Relaxed structures from a DFT study of Na on Al's site in Al8SbAs7 (F-43m)

They can include metastable forms and reference structures, such as a clean host or a free molecule. Learned potentials proposed many of the starting structures, and made any amorphous part.

A periodic cell (Al31As28NaSb4, charge -2), relaxed in r2SCAN with forces of up to 0.13 eV/Å left:
64
Lattice="0 11.485 0 -11.485 0 0 0 0 11.485" pbc="T T T"
Sb -5.704 5.782 0.001
Sb -11.34 0.146 0.12
Al -4.333 1.413 1.412
Al -7.241 4.245 1.401
Al -10.074 7.153 1.412
Al -1.423 10.063 1.414
Al -1.488 4.315 1.45
Al -4.216 7.27 1.487
Al -7.171 9.998 1.45
Na -9.7 1.785 1.821
As -5.781 2.845 2.845
As -8.64 5.706 2.845
As -0.008 8.606 2.848
As -2.88 11.478 2.848
As -2.912 5.755 2.866
As -5.731 8.574 2.866
As -0.218 3 2.99
As -8.486 11.267 2.99
Al -1.499 7.229 4.231
Al -4.257 9.987 4.231
Al -7.231 1.398 4.251
Al -1.482 1.455 4.311
Al -10.088 4.255 4.25
Al -4.343 4.285 4.286
Al -7.201 7.144 4.286
Al -10.031 10.004 4.311
As -8.644 2.843 5.7
As -5.766 5.721 5.725
As -2.881 8.605 5.735
As -0.019 11.467 5.707
As -2.916 2.865 5.752
Sb -0.004 5.789 5.783
As -8.621 8.569 5.753
Sb -5.695 11.483 5.784
Al -7.205 4.28 7.145
Al -10.075 1.411 7.155
Al -1.507 4.239 7.218
Al -4.328 7.158 7.156
Al -7.246 9.979 7.217
Al -1.437 10.049 7.165
Al -4.221 1.493 7.274
Al -9.995 7.265 7.274
As -5.745 2.861 8.58
As -0.018 2.858 8.595
As -8.625 5.741 8.579
As -2.887 5.739 8.602
As -5.747 8.599 8.602
As -0.015 8.639 8.634
As -8.628 11.468 8.595
As -2.847 11.471 8.634
Al -7.183 1.443 10.014
Al -1.437 1.43 10.049
Al -4.272 4.236 9.981
Al -10.043 4.304 10.014
Al -7.25 7.213 9.981
Al -1.442 7.17 10.045
Al -10.056 10.049 10.05
Al -4.317 10.044 10.046
As -8.507 2.979 11.285
As -2.891 2.856 11.466
As -0.027 5.715 11.465
As -8.631 8.595 11.466
As -2.848 8.639 11.469
As -5.772 11.46 11.465

A periodic cell (Al31As28NaSb4, atomic moments summing to 1 μB), relaxed in r2SCAN:
64
Lattice="0 11.485 0 -11.485 0 0 0 0 11.485" pbc="T T T"
Sb -11.372 0.115 0.101
Al -4.324 1.418 1.398
Al -7.274 4.212 1.377
Al -1.513 4.366 1.376
Al -10.068 7.163 1.397
Al -7.12 9.974 1.377
Al -4.237 7.25 1.455
Al -1.45 10.036 1.453
Na -9.774 1.712 2.048
As -2.883 0.001 2.843
As -5.757 2.867 2.814
As -8.619 5.729 2.814
As 0 8.602 2.842
As -2.917 5.764 2.862
As -5.723 8.569 2.863
As -0.319 3.103 3.08
As -8.383 11.167 3.08
Al -7.192 1.484 4.24
Al -10.002 4.294 4.24
Al -1.508 7.243 4.215
Al -4.243 9.978 4.214
Al -4.346 4.299 4.281
Al -7.187 7.139 4.281
Al -1.529 1.416 4.355
Al -10.071 9.957 4.355
As -8.631 2.855 5.699
As -5.755 5.73 5.721
As -2.872 8.615 5.732
As -0.012 11.474 5.711
As -2.945 2.869 5.761
Sb -0.034 5.773 5.76
As -8.617 8.542 5.761
Sb -5.713 11.451 5.759
Al -10.069 1.417 7.149
Al -7.187 4.3 7.145
Al -4.319 7.167 7.148
Al -1.524 4.235 7.221
Al -7.251 9.962 7.221
Al -1.433 10.053 7.163
Al -4.255 1.495 7.282
Al -9.991 7.232 7.282
As -8.609 0.003 8.573
As -11.483 2.877 8.573
As -5.764 2.873 8.591
As -8.614 5.722 8.592
As -2.879 5.756 8.595
As -5.73 8.607 8.595
As -0.007 8.649 8.634
As -2.836 11.479 8.634
Al -7.198 1.461 10.028
Al -1.435 1.505 10.018
Al -10.026 4.288 10.028
Al -4.27 4.255 9.959
Al -7.231 7.216 9.958
Al -1.437 7.179 10.041
Al -4.307 10.049 10.04
Al -9.982 10.051 10.018
As -8.634 2.852 11.382
As -0.007 5.732 11.447
As -5.755 11.479 11.446
As -2.894 2.871 11.452
Sb -5.733 5.752 11.47
As -8.615 8.593 11.451
As -2.849 8.637 11.465

A periodic cell (Al31As28NaSb4, charge +2), relaxed in r2SCAN:
64
Lattice="0 11.485 0 -11.485 0 0 0 0 11.485" pbc="T T T"
As -2.805 2.9 0.053
Al -7.128 10.013 1.344
Al -4.292 1.432 1.403
Al -7.273 4.17 1.354
Al -10.049 7.192 1.379
Al -4.307 7.282 1.386
Al -1.494 4.49 1.463
Al -1.443 10.024 1.476
Na -10.147 1.773 2.101
As -2.796 0.082 2.847
As -5.743 2.866 2.805
As -8.508 5.811 2.763
As -3.023 5.823 2.834
As -11.474 8.599 2.84
As -5.698 8.649 2.831
As -8.486 11.236 2.973
As -0.312 3.481 3.465
Al -1.586 7.296 4.141
Al -7.211 1.488 4.165
Al -4.184 10.028 4.174
Al -9.639 4.32 4.251
Al -4.377 4.32 4.286
Al -7.101 7.195 4.258
Al -10.072 9.973 4.333
Al -1.522 1.485 4.464
Sb -0.213 5.541 5.52
As -11.469 0.005 5.712
As -5.747 5.754 5.733
As -8.63 8.511 5.705
As -2.867 8.639 5.735
Sb -5.747 11.397 5.726
As -8.52 2.818 5.774
As -3.039 2.854 5.801
Al -4.307 7.176 7.147
Al -1.415 10.063 7.141
Al -10.054 1.404 7.16
Al -7.097 4.29 7.194
Al -9.962 7.115 7.163
Al -7.269 9.917 7.209
Al -4.323 1.462 7.306
Al -1.598 4.173 7.271
As -0.013 8.531 8.509
As -11.462 2.883 8.562
As -8.629 5.667 8.559
As -2.873 5.762 8.603
As -5.72 8.607 8.586
As -8.588 11.471 8.552
As -2.812 11.47 8.643
As -5.746 2.849 8.676
Al -7.243 7.204 9.905
Al -9.938 9.936 9.893
Al -1.421 1.566 10.013
Al -4.212 4.241 9.999
Al -1.427 7.167 10.041
Al -4.302 10.054 10.038
Al -7.22 1.433 10.07
Al -10.026 4.272 10.054
As -8.724 2.77 11.448
Sb -5.766 5.725 11.416
As -8.585 8.583 11.422
As -2.837 8.646 11.45
Sb -11.371 11.465 11.446
As -5.721 0.009 11.452
As -11.467 5.75 11.463

A periodic cell (Al31As28NaSb4, charge -1, atomic moments summing to 0.5 μB), relaxed in r2SCAN with forces of up to 0.11 eV/Å left:
64
Lattice="0 11.485 0 -11.485 0 0 0 0 11.485" pbc="T T T"
Sb -11.393 0.093 0.079
Al -4.335 1.414 1.41
Al -7.263 4.222 1.387
Al -1.503 4.343 1.439
Al -10.072 7.151 1.41
Al -7.143 9.984 1.439
Al -4.23 7.256 1.482
Al -1.45 10.035 1.488
Na -9.701 1.788 1.884
As -5.783 2.846 2.834
As -8.64 5.703 2.833
As -2.894 -0.001 2.865
As -2.92 5.76 2.87
As -5.726 8.566 2.869
As -0.002 8.592 2.866
As -0.256 2.991 2.982
As -8.498 11.231 2.98
Al -7.237 1.411 4.231
Al -10.074 4.249 4.231
Al -1.511 7.23 4.239
Al -4.256 9.975 4.238
Al -1.502 1.445 4.334
Al -4.352 4.288 4.283
Al -7.198 7.134 4.283
Al -10.041 9.985 4.334
As -8.643 2.843 5.687
As -5.76 5.726 5.725
As -2.87 8.616 5.749
As -0.017 11.469 5.71
As -2.929 2.87 5.757
Sb -0.008 5.78 5.769
As -8.616 8.556 5.757
Sb -5.705 11.478 5.769
Al -10.071 1.414 7.143
Al -7.201 4.285 7.133
Al -1.518 4.25 7.212
Al -4.321 7.165 7.157
Al -7.236 9.968 7.212
Al -1.425 10.061 7.177
Al -4.232 1.496 7.277
Al -9.99 7.254 7.277
As -5.75 2.871 8.578
As -0.004 2.881 8.572
As -8.615 5.736 8.579
As -2.878 5.755 8.605
As -5.731 8.608 8.605
As -8.605 11.482 8.573
As -2.832 0.002 8.651
As -11.484 8.655 8.651
Al -7.172 1.447 10.008
Al -1.445 1.525 10.034
Al -10.039 4.314 10.008
Al -4.274 4.253 9.967
Al -7.233 7.212 9.967
Al -9.961 10.041 10.034
Al -1.433 7.181 10.054
Al -4.306 10.053 10.054
As -8.563 2.923 11.291
As -2.905 2.88 11.472
As -0.022 5.721 11.464
Sb -5.723 5.763 11.481
As -8.605 8.582 11.473
As -2.843 8.643 11.48
As -5.765 11.465 11.464

A periodic cell (Al31As28NaSb4, charge +1, atomic moments summing to 0.5 μB), relaxed in r2SCAN with forces of up to 0.13 eV/Å left:
64
Lattice="0 11.485 0 -11.485 0 0 0 0 11.485" pbc="T T T"
As -2.802 2.884 0.044
Al -4.296 1.434 1.41
Al -7.254 4.183 1.353
Al -10.05 7.19 1.38
Al -4.309 7.29 1.401
Al -7.148 10.028 1.371
Al -1.502 4.476 1.463
Al -1.452 10.021 1.451
Na -10.183 1.792 2.032
As -2.803 0.067 2.85
As -5.752 2.863 2.813
As -8.512 5.808 2.769
As -3.021 5.823 2.836
As -11.476 8.606 2.833
As -5.71 8.656 2.834
As -8.535 11.299 2.919
As -0.315 3.465 3.455
Al -1.572 7.291 4.142
Al -7.203 1.44 4.175
Al -4.19 10.02 4.195
Al -9.647 4.304 4.251
Al -4.372 4.308 4.286
Al -7.108 7.198 4.264
Al -10.052 9.998 4.303
Al -1.524 1.478 4.459
Sb -0.192 5.549 5.529
As -11.469 0.003 5.713
As -5.746 5.748 5.731
As -8.631 8.534 5.7
As -2.859 8.63 5.734
Sb -5.732 11.425 5.724
As -8.517 2.81 5.766
As -3.032 2.853 5.809
Al -4.305 7.172 7.147
Al -1.417 10.06 7.147
Al -10.052 1.407 7.164
Al -7.105 4.283 7.19
Al -9.958 7.141 7.164
Al -7.252 9.937 7.198
Al -4.316 1.442 7.307
Al -1.581 4.168 7.271
As -0.006 8.54 8.523
As -11.47 2.867 8.579
As -8.634 5.673 8.555
As -2.866 5.758 8.602
As -5.725 8.605 8.581
As -8.585 11.47 8.561
As -2.828 11.47 8.633
As -5.737 2.85 8.67
Al -7.241 7.203 9.909
Al -9.947 9.953 9.921
Al -1.425 1.504 10.02
Al -4.205 4.236 10.002
Al -1.425 7.165 10.044
Al -4.307 10.053 10.035
Al -7.215 1.446 10.075
Al -10.02 4.264 10.053
As -8.689 2.804 11.45
Sb -5.751 5.736 11.418
As -8.583 8.583 11.425
As -2.852 8.636 11.448
As -5.727 0.006 11.457
As -11.469 5.739 11.465
Sb -11.375 11.47 11.474

A periodic cell (Al31As28NaSb4, charge -2), relaxed in r2SCAN with forces of up to 0.13 eV/Å left:
64
Lattice="0 11.485 0 -11.485 0 0 0 0 11.485" pbc="T T T"
As -5.744 0.031 0.019
As -2.865 2.845 0.031
As -11.453 5.74 0.019
As -8.638 8.618 0.031
Al -4.306 1.43 1.431
Al -1.435 4.317 1.432
Al -10.054 7.177 1.431
Al -7.167 10.05 1.432
Al -9.986 1.498 1.487
Al -7.221 4.265 1.478
Al -4.245 7.239 1.487
Al -1.504 9.979 1.496
As -2.871 0.028 2.849
As -5.736 2.851 2.837
As -8.633 5.75 2.837
As -11.456 8.612 2.849
As -0.003 2.872 2.87
As -2.87 5.739 2.877
As -5.744 8.615 2.877
As -8.613 11.48 2.87
Al -7.23 1.496 4.248
Al -9.987 4.256 4.247
Al -1.487 7.284 4.235
Al -4.2 9.998 4.235
Al -1.438 1.433 4.315
Al -4.358 4.301 4.294
Al -7.183 7.127 4.293
Al -10.052 10.045 4.316
As -5.835 5.649 5.629
As -11.467 0.018 5.738
As -8.634 2.85 5.742
As -2.866 2.889 5.735
Sb -0.018 5.739 5.738
As -8.595 8.617 5.735
As -2.779 8.705 5.651
Sb -5.745 11.466 5.738
Al -7.176 4.308 7.114
Al -1.429 10.055 7.121
Al -10.053 1.431 7.162
Al -4.246 1.495 7.228
Al -9.99 7.239 7.228
Na -4.317 7.162 7.187
Al -1.471 4.225 7.287
Al -7.258 10.012 7.287
As -8.638 0.045 8.614
As -11.44 2.845 8.615
As -5.735 2.894 8.602
As -8.591 5.749 8.602
As -0.013 8.614 8.608
As -2.872 11.47 8.608
As -2.758 5.652 8.701
As -5.832 8.723 8.701
Al -7.159 1.448 10.039
Al -1.499 1.494 9.98
Al -4.184 4.237 9.994
Al -10.037 4.325 10.038
Al -7.248 7.299 9.995
Al -9.988 9.985 9.979
Al -1.415 7.122 10.06
Al -4.363 10.068 10.06
Sb -5.731 5.752 11.446
As -8.604 2.88 11.472
As -2.87 8.614 11.458
Sb -0.003 11.478 11.481

A periodic cell (Al31As28NaSb4, atomic moments summing to 1 μB), relaxed in r2SCAN:
64
Lattice="0 11.485 0 -11.485 0 0 0 0 11.485" pbc="T T T"
As -5.747 0.033 0.016
As -2.848 2.843 0.029
As -11.459 5.741 0.005
As -8.653 8.637 0.041
Al -4.292 1.424 1.44
Al -1.422 4.321 1.427
Al -10.073 7.189 1.444
Al -7.162 10.059 1.434
Al -9.978 1.504 1.479
Al -7.221 4.26 1.469
Al -4.237 7.243 1.48
Al -1.482 9.999 1.49
As -5.741 2.86 2.838
As -8.623 5.741 2.834
As -8.61 0.001 2.861
As -2.859 0.016 2.855
As -11.48 2.873 2.857
As -2.849 5.756 2.859
As -11.474 8.62 2.862
As -5.721 8.63 2.858
Al -7.226 1.492 4.24
Al -9.988 4.255 4.236
Al -1.417 1.424 4.294
Al -4.28 4.29 4.261
Al -7.187 7.198 4.259
Al -1.504 7.294 4.26
Al -4.179 9.98 4.252
Al -10.057 10.06 4.296
As -5.933 5.543 5.537
As -11.478 0.002 5.727
As -8.643 2.839 5.726
As -2.856 2.866 5.718
Sb -11.477 5.756 5.716
As -8.612 8.62 5.719
As -2.856 8.625 5.726
Sb -5.719 11.483 5.717
Al -10.072 1.422 7.148
Al -1.445 10.035 7.101
Al -4.244 1.495 7.22
Al -1.453 4.23 7.203
Al -7.214 4.264 7.162
Al -9.988 7.236 7.22
Al -7.269 10.047 7.2
Na -4.491 7.097 7.29
As -8.636 0.043 8.617
As -2.854 0 8.589
As -11.452 2.859 8.612
As -5.736 2.872 8.601
As -8.61 5.744 8.601
As -11.481 8.627 8.588
As -2.703 5.582 8.76
As -5.956 8.84 8.827
Al -7.163 1.447 10.043
Al -1.489 1.496 9.972
Al -4.229 4.21 10.014
Al -10.043 4.319 10.042
Al -7.292 7.244 10.036
Al -9.992 9.995 9.973
Al -1.392 7.188 10.056
Al -4.285 10.108 10.08
Sb -11.478 0.008 11.478
As -8.605 2.881 11.466
Sb -5.727 5.753 11.466
As -2.854 8.624 11.467

A periodic cell (Al31As28NaSb4, charge -1, atomic moments summing to 0.5 μB), relaxed in r2SCAN:
64
Lattice="0 11.485 0 -11.485 0 0 0 0 11.485" pbc="T T T"
As -5.743 0.04 0.025
As -2.859 2.833 0.034
As -11.443 5.74 0.026
As -8.65 8.626 0.034
Al -1.433 4.32 1.43
Al -7.163 10.051 1.43
Al -4.308 1.431 1.453
Al -9.984 1.5 1.473
Al -7.231 4.253 1.471
Al -10.053 7.176 1.453
Al -4.243 7.24 1.483
Al -1.489 9.995 1.486
As -5.741 2.868 2.844
As -8.617 5.742 2.844
As -2.867 0.013 2.853
As -0.001 2.87 2.856
As -2.867 5.745 2.866
As -11.471 8.617 2.853
As -5.738 8.616 2.865
As -8.614 11.483 2.856
Al -7.234 1.496 4.232
Al -9.988 4.249 4.233
Al -1.506 7.29 4.246
Al -4.194 9.977 4.246
Al -1.431 1.429 4.296
Al -4.359 4.323 4.293
Al -7.161 7.124 4.293
Al -10.055 10.053 4.297
As -11.469 0.015 5.727
Sb -5.73 -0.001 5.712
As -8.629 2.854 5.729
As -2.876 2.876 5.709
As -5.806 5.678 5.662
Sb 0 5.752 5.712
As -8.608 8.607 5.709
As -2.826 8.658 5.701
Al -10.052 1.431 7.141
Al -7.171 4.312 7.1
Al -1.435 10.048 7.101
Al -4.249 1.496 7.218
Al -1.465 4.226 7.199
Al -9.989 7.234 7.217
Al -7.258 10.02 7.198
Na -4.344 7.143 7.366
As -8.629 0.031 8.604
As -11.452 2.854 8.604
As -5.743 2.88 8.591
As -8.603 5.741 8.591
As -0.001 8.619 8.591
As -2.864 11.483 8.59
As -2.667 5.556 8.8
As -5.93 8.819 8.803
Al -7.16 1.442 10.033
Al -1.495 1.494 9.969
Al -4.231 4.204 10.015
Al -10.042 4.324 10.033
Al -7.281 7.252 10.016
Al -9.991 9.989 9.969
Al -1.379 7.166 10.079
Al -4.317 10.105 10.079
Sb -11.481 0.004 11.473
As -8.606 2.878 11.456
Sb -5.736 5.747 11.464
As -2.863 8.621 11.461

A periodic cell (Al31As28NaSb4, charge -1, atomic moments summing to 0.5 μB), relaxed in r2SCAN:
64
Lattice="0 11.485 0 -11.485 0 0 0 0 11.485" pbc="T T T"
As -5.738 0.022 0.003
As -2.859 2.848 0.02
As -11.46 5.743 0.002
As -8.635 8.623 0.023
Al -4.291 1.426 1.421
Al -1.424 4.314 1.419
Al -10.06 7.186 1.421
Al -7.164 10.055 1.422
Al -9.98 1.498 1.481
Al -7.213 4.268 1.467
Al -4.242 7.238 1.471
Al -1.491 9.989 1.483
As -2.861 0.026 2.843
As -5.738 2.857 2.838
As -8.63 5.742 2.833
As -11.457 8.618 2.844
As -11.481 2.872 2.858
As -2.846 5.757 2.857
As -5.723 8.633 2.858
As -8.607 11.483 2.86
Al -7.221 1.487 4.246
Al -9.994 4.259 4.246
Al -1.477 7.292 4.245
Al -4.187 10.005 4.242
Al -1.422 1.428 4.301
Al -4.268 4.282 4.265
Al -7.205 7.206 4.256
Al -10.055 10.057 4.3
As -5.973 5.511 5.5
As -11.468 0.013 5.731
As -8.639 2.841 5.727
As -2.845 2.873 5.739
Sb -0.005 5.745 5.735
As -8.61 8.633 5.735
As -2.803 8.678 5.664
Sb -5.735 11.476 5.733
Na -4.432 7.09 7.114
Al -1.433 10.044 7.11
Al -10.063 1.425 7.164
Al -4.244 1.49 7.223
Al -7.215 4.263 7.18
Al -9.992 7.237 7.222
Al -1.458 4.238 7.277
Al -7.256 10.032 7.265
As -8.641 0.041 8.611
As -11.445 2.848 8.611
As -5.726 2.876 8.613
As -8.609 5.749 8.611
As -0.006 8.619 8.6
As -2.858 11.477 8.598
As -2.778 5.654 8.675
As -5.861 8.734 8.706
Al -7.165 1.439 10.039
Al -1.487 1.492 9.981
Al -4.185 4.243 9.994
Al -10.044 4.312 10.044
Al -1.423 7.134 10.034
Al -7.248 7.28 10.003
Al -9.99 9.991 9.98
Al -4.327 10.062 10.041
Sb -5.726 5.75 11.45
Sb -11.481 0 11.48
As -8.601 2.877 11.472
As -2.86 8.615 11.455

A periodic cell (Al63As56NaSb8, charge -2), relaxed in r2SCAN:
128
Lattice="-11.485 0 11.485 0 11.485 11.485 -11.485 11.485 0" pbc="T T T"
Sb -0.004 0.004 -0.001
As -2.878 2.849 0.035
As -8.636 8.61 0.033
As -11.451 8.609 2.849
As -2.876 0.034 2.85
As -5.74 2.875 2.874
As -0.002 2.875 2.874
As -8.61 5.744 2.873
As -8.611 11.484 2.874
Al -4.306 4.311 4.308
Al -7.175 7.18 4.308
Al -10.059 10.062 4.305
Al -12.908 12.912 4.305
As -14.253 8.716 5.642
As -8.61 2.875 5.743
As -2.871 2.864 5.735
As -5.742 5.743 5.742
As -8.621 8.614 5.735
As -2.869 8.616 5.745
As -11.464 11.507 5.747
As -8.634 14.337 5.757
Al -12.915 10.055 7.12
Al -7.175 4.31 7.179
Al -10.011 7.233 7.232
Al -4.309 7.176 7.174
Al -7.239 9.993 7.23
Al -10.053 12.917 7.17
Al -15.738 12.959 7.232
Al -12.977 15.731 7.231
As -8.635 0.034 8.609
As -11.449 2.849 8.606
As -5.749 2.864 8.614
As -8.621 5.736 8.614
As -2.869 5.747 8.615
As -11.504 8.61 8.609
As -5.738 8.616 8.615
As -14.359 11.466 8.609
As -8.612 11.488 8.616
As -11.482 14.357 8.616
As -14.251 5.642 8.716
As -17.329 8.719 8.718
Al -7.239 7.232 9.992
Al -10 9.979 9.977
Al -7.162 12.924 10.043
Al -12.989 12.968 9.979
Al -15.737 15.73 9.992
Al -10.045 15.806 10.043
Al -10.06 4.306 10.06
Al -12.914 7.122 10.054
Al -15.849 10.057 10.055
Al -4.301 10.056 10.055
Al -18.665 12.912 10.061
Al -12.913 18.668 10.055
As -8.611 2.876 11.483
As -11.462 5.75 11.507
As -14.359 8.611 11.464
As -8.612 8.617 11.486
As -17.222 11.508 11.506
Sb -11.486 11.482 11.481
As -5.742 11.482 11.481
As -14.352 14.357 11.487
As -8.611 14.357 11.478
Sb -17.226 17.229 11.495
As -11.486 17.227 11.482
As -14.353 20.101 11.491
Al -12.909 4.307 12.909
Al -10.051 7.172 12.917
Al -7.163 10.044 12.923
Al -18.665 10.063 12.91
Al -15.799 12.917 12.915
Al -4.31 12.917 12.918
Al -12.925 15.806 12.923
Al -10.052 18.661 12.917
Al -15.736 7.234 12.957
Al -12.99 9.98 12.966
Al -21.475 12.982 12.98
Al -9.99 12.978 12.977
Al -18.724 15.731 12.991
Al -7.224 15.745 12.969
Al -15.731 18.723 13.001
Al -12.973 21.483 12.993
As -14.355 5.737 14.348
As -8.633 5.757 14.337
As -17.234 8.615 14.347
As -17.212 14.336 14.335
As -11.481 8.618 14.355
As -14.352 11.488 14.355
As -8.612 11.479 14.356
As -11.489 14.357 14.356
As -14.352 17.224 14.371
As -17.231 20.102 14.371
Al -12.977 7.233 15.729
Al -15.737 9.993 15.728
Al -18.724 12.992 15.73
Al -7.225 12.97 15.743
Al -21.464 15.731 15.73
Al -9.999 15.744 15.743
Al -12.969 18.773 15.724
Al -15.681 21.484 15.724
Al -10.045 10.044 15.806
Al -12.925 12.924 15.805
Al -15.843 15.796 15.795
Al -18.658 18.612 15.796
As -17.329 17.125 17.124
Sb -17.226 11.496 17.227
As -11.487 11.483 17.226
As -14.351 14.372 17.223
Sb -22.96 17.23 17.227
Sb -11.511 17.226 17.226
As -20.083 20.103 17.223
Sb -17.228 22.943 17.224
Al -18.659 15.796 18.61
Al -12.913 10.056 18.667
Al -10.05 12.917 18.658
Al -15.731 13.002 18.722
Al -21.453 18.724 18.722
Na -15.795 18.662 18.663
Al -12.969 15.724 18.772
Al -18.731 21.486 18.772
As -14.353 11.492 20.1
As -17.23 14.372 20.101
As -20.083 17.225 20.102
As -22.963 20.102 20.101
Al -12.974 12.996 21.48
Al -15.681 15.725 21.483
Al -18.731 18.774 21.485
Al -21.463 21.485 21.483
Sb -17.227 17.227 22.941

A periodic cell (Al31As28NaSb4, charge -1, net moment 1 μB), relaxed in HSE06:
64
Lattice="0 11.485 0 -11.485 0 0 0 0 11.485" pbc="T T T"
As -5.743 0.038 0.023
As -2.858 2.835 0.035
As -11.445 5.741 0.023
As -8.648 8.626 0.035
Al -4.307 1.43 1.449
Al -1.434 4.322 1.431
Al -10.053 7.176 1.449
Al -7.162 10.05 1.432
Al -9.988 1.496 1.477
Al -7.231 4.252 1.472
Al -4.245 7.239 1.49
Al -1.489 9.995 1.487
As -5.741 2.863 2.841
As -8.621 5.742 2.841
As -2.866 0.017 2.85
As -0.004 2.872 2.857
As -2.868 5.743 2.872
As -11.466 8.617 2.85
As -5.741 8.615 2.872
As -8.611 11.48 2.857
Al -7.234 1.495 4.235
Al -9.989 4.25 4.235
Al -1.503 7.292 4.241
Al -4.192 9.981 4.241
Al -1.433 1.43 4.298
Al -4.365 4.321 4.292
Al -7.164 7.118 4.291
Al -10.054 10.051 4.298
As -11.465 0.019 5.725
As -8.633 2.851 5.73
As -2.882 2.877 5.708
As -5.801 5.684 5.665
Sb -0.002 5.757 5.712
As -8.608 8.601 5.707
As -2.817 8.666 5.69
Sb -5.725 11.483 5.711
Al -10.052 1.431 7.144
Al -7.172 4.311 7.091
Al -1.432 10.051 7.094
Al -4.248 1.495 7.221
Al -1.465 4.224 7.198
Al -9.99 7.235 7.221
Al -7.262 10.02 7.194
Na -4.33 7.16 7.356
As -8.627 0.03 8.608
As -11.453 2.856 8.607
As -5.748 2.884 8.587
As -8.601 5.735 8.586
As -0.006 8.623 8.588
As -2.86 11.478 8.588
As -2.668 5.555 8.807
As -5.937 8.823 8.814
Al -7.159 1.443 10.034
Al -1.498 1.494 9.971
Al -4.237 4.197 10.02
Al -10.042 4.324 10.035
Al -7.288 7.243 10.022
Al -9.991 9.985 9.97
Al -1.377 7.17 10.082
Al -4.308 10.108 10.083
Sb -11.482 0.002 11.466
As -8.609 2.875 11.457
Sb -5.733 5.749 11.463
As -2.864 8.618 11.465

A periodic cell (Al31As28NaSb4, charge -2), relaxed in HSE06:
64
Lattice="0 11.485 0 -11.485 0 0 0 0 11.485" pbc="T T T"
As -5.744 0.03 0.018
As -2.864 2.846 0.03
As -11.453 5.741 0.019
As -8.638 8.619 0.029
Al -4.308 1.431 1.43
Al -1.433 4.316 1.43
Al -10.053 7.177 1.43
Al -7.169 10.051 1.431
Al -9.986 1.498 1.489
Al -7.224 4.259 1.483
Al -4.246 7.238 1.489
Al -1.502 9.982 1.494
As -2.871 0.03 2.847
As -5.733 2.851 2.841
As -8.632 5.751 2.84
As -11.455 8.613 2.848
As -0.004 2.872 2.868
As -2.867 5.738 2.873
As -5.746 8.617 2.873
As -8.612 11.48 2.869
Al -7.231 1.496 4.246
Al -9.988 4.253 4.246
Al -1.486 7.282 4.235
Al -4.202 9.999 4.235
Al -1.437 1.432 4.313
Al -4.356 4.303 4.295
Al -7.181 7.128 4.295
Al -10.052 10.047 4.313
As -5.843 5.642 5.623
As -2.769 8.715 5.643
As -11.462 0.021 5.737
As -8.634 2.85 5.742
As -2.867 2.883 5.731
Sb -0.011 5.741 5.737
As -8.601 8.618 5.731
Sb -5.742 11.473 5.737
Al -7.176 4.308 7.115
Al -1.425 10.059 7.12
Al -10.052 1.431 7.165
Al -4.246 1.495 7.23
Al -9.988 7.238 7.229
Na -4.317 7.164 7.185
Al -1.474 4.229 7.281
Al -7.254 10.01 7.281
As -8.636 0.039 8.612
As -11.444 2.847 8.612
As -5.74 2.889 8.605
As -8.596 5.744 8.605
As -0.011 8.614 8.607
As -2.87 11.472 8.608
As -2.752 5.644 8.712
As -5.839 8.731 8.711
Al -7.163 1.444 10.04
Al -1.498 1.493 9.98
Al -4.189 4.236 9.996
Al -10.041 4.32 10.04
Al -7.247 7.294 9.995
Al -9.99 9.986 9.98
Al -1.416 7.124 10.06
Al -4.361 10.068 10.06
As -8.606 2.878 11.472
Sb -5.735 5.749 11.456
As -2.869 8.614 11.462
Sb -0.002 11.483 11.482

A periodic cell (Al31As28NaSb4, charge -1, net moment 1 μB), relaxed in HSE06 with forces of up to 0.11 eV/Å left:
64
Lattice="0 11.485 0 -11.485 0 0 0 0 11.485" pbc="T T T"
As -5.737 0.028 0.014
As -8.599 2.885 0.003
As -2.856 2.854 0.035
As -11.456 5.747 0.014
As -8.631 8.628 0.034
Al -4.29 1.43 1.429
Al -1.418 4.316 1.43
Al -10.054 7.195 1.429
Al -7.169 10.066 1.43
Al -9.981 1.504 1.496
Al -7.213 4.271 1.486
Al -4.241 7.244 1.483
Al -1.496 9.988 1.49
As -2.856 0.036 2.849
As -11.448 8.628 2.849
As -8.603 0.007 2.875
As -11.478 2.881 2.875
As -5.73 2.861 2.851
As -8.623 5.754 2.851
As -2.839 5.762 2.864
As -5.722 8.645 2.864
Al -1.471 7.304 4.242
Al -4.18 10.013 4.242
Al -1.419 1.432 4.31
Al -7.222 1.496 4.258
Al -9.988 4.262 4.258
Al -4.246 4.273 4.262
Al -7.212 7.238 4.262
Al -10.052 10.065 4.31
As -6.001 5.483 5.481
As -11.463 0.021 5.742
As -8.634 2.85 5.746
Sb -0.012 5.749 5.743
As -2.788 8.697 5.66
Sb -5.735 11.473 5.743
As -2.841 2.875 5.75
As -8.61 8.643 5.75
Na -4.396 7.088 7.093
Al -1.43 10.054 7.122
Al -10.057 1.427 7.181
Al -4.242 1.493 7.236
Al -7.227 4.258 7.218
Al -9.991 7.242 7.236
Al -1.459 4.233 7.293
Al -7.251 10.025 7.293
As -8.635 0.045 8.624
As -11.439 2.849 8.624
As -5.727 2.877 8.63
As -8.607 5.757 8.631
As -0.009 8.62 8.607
As -2.864 11.474 8.607
As -2.775 5.654 8.691
As -5.831 8.709 8.69
Al -1.498 1.497 9.983
Al -4.183 4.239 10.007
Al -1.424 7.141 10.047
Al -7.244 7.301 10.007
Al -9.988 9.987 9.984
Al -4.343 10.06 10.047
Al -7.17 1.442 10.058
Al -10.043 4.314 10.058
Sb -11.48 0.005 11.482
Sb -5.729 5.755 11.455
As -2.866 8.618 11.461
